Task: estimate the r²SCAN with spin–orbit coupling result for holes in Zn2SeS (space group P-4m2).
Answer: highest power factor over relaxation time (300 K) 9.9 ×10¹⁰ W/(m K² s), highest power factor over relaxation time (600 K) 36 ×10¹⁰ W/(m K² s) and highest power factor over relaxation time (900 K) 70 ×10¹⁰ W/(m K² s)